compound & space group & system & method & volume [Å³ per atom] \\
\hline
TiSi$_2$O$_6$ & C2, no. 5 & -1% equibiaxial strain in (001) & rigid-ion Morse (force field) & 14.1 \\